## Fe6ZnGe [P4/mmm]
BEEF-vdW results
ΔE_f: -0.1 eV/atom